{"compound": "Mn₂FeSb₂", "space_group": "Ibam", "method": "DFT-r2SCAN", "net magnetic moment [μB per atom]": 1.20}
{"compound": "NaTl2O2F3", "space_group": "R-3m", "method": "r2SCAN+rVV10", "net magnetic moment [μB per atom]": 0.00}
{"compound": "Rb₃Mo₂Cl₉", "space_group": "R3m", "method": "DFT-r2SCAN", "net magnetic moment [μB per atom]": 0.00}
{"compound": "Pb₂S", "space_group": "P3̄m1", "method": "r2SCAN+rVV10", "net magnetic moment [μB per atom]": 0.00}
{"compound": "BaRuO₄", "space_group": "P2₁", "method": "DFT-r2SCAN", "net magnetic moment [μB per atom]": 0.00}
{"compound": "K7CuF9", "space_group": "P4/mmm", "method": "DFT-r2SCAN", "net magnetic moment [μB per atom]": 0.00}
{"compound": "LaCuF₆", "space_group": "R3̄m", "method": "DFT-r2SCAN", "net magnetic moment [μB per atom]": 0.00}
{"compound": "double perovskite Sr₂CoOsO₆", "space_group": "I4/m", "method": "DFT-r2SCAN", "net magnetic moment [μB per atom]": 0.00}
{"compound": "Sm₂Rh₁₇", "space_group": "R3̄m", "method": "DFT-PBE", "remark": "4f moments left out", "net magnetic moment [μB per atom]": 0.00}
{"compound": "Sr₄Ca₅Al₈", "space_group": "P6̄m2", "method": "DFT-r2SCAN", "net magnetic moment [μB per atom]": 0.02}
{"compound": "AlPO₄", "space_group": "I4̄3m", "method": "DFT-r2SCAN", "net magnetic moment [μB per atom]": 0.00}
{"compound": "Na-ordered gamma-NaCo₂O₄", "method": "r2SCAN+rVV10", "remark": "the magnetic order is undecided", "net magnetic moment [μB per atom]": 0.00}
{"compound": "HfIrGe", "space_group": "Pnma", "method": "DFT-r2SCAN", "net magnetic moment [μB per atom]": 0.00}
{"compound": "K2AgFeF6", "space_group": "Fm-3m", "method": "r2SCAN+U", "net magnetic moment [μB per atom]": 0.00}
{"compound": "BaCuF₅", "space_group": "C2/c", "method": "DFT-r2SCAN", "net magnetic moment [μB per atom]": 0.00}
{"compound": "CdIn₂Se₄", "space_group": "I4̄2m", "method": "HSE06+D3", "net magnetic moment [μB per atom]": 0.00}
{"compound": "RbScOF₂", "space_group": "I4/mmm", "method": "DFT-PBE", "net magnetic moment [μB per atom]": 0.00}
{"compound": "Ba3SnN", "space_group": "Pm-3m", "method": "r2SCAN+rVV10", "net magnetic moment [μB per atom]": 0.00}
{"compound": "Cs2NaGdF6", "space_group": "Fm-3m", "method": "DFT-PBE", "net magnetic moment [μB per atom]": 0.70}
{"compound": "NaCl-type LaTe", "method": "DFT-r2SCAN", "net magnetic moment [μB per atom]": 0.00}
{"compound": "Mo₂IrB₆", "space_group": "Cmcm", "method": "DFT-r2SCAN", "net magnetic moment [μB per atom]": 0.00}
{"compound": "Ra₃MoO₆", "space_group": "R3̄", "method": "DFT-r2SCAN", "net magnetic moment [μB per atom]": 0.00}
{"compound": "CrCoPt₂", "space_group": "P4/mmm", "method": "DFT-r2SCAN", "net magnetic moment [μB per atom]": 0.30}
{"compound": "ScFe6Ga6", "space_group": "Immm", "method": "DFT-PBE", "net magnetic moment [μB per atom]": 0.83}